Within r²SCAN+D4, CeRu2Si2 (space group I4/mmm) is found to have a spin contribution to the Ce magnetic moment of 0.82 μ_B.
CePO4 (space group P21/c) was studied in vdW-DF-cx, where its spin contribution to the Ce magnetic moment equals 0.94 μ_B.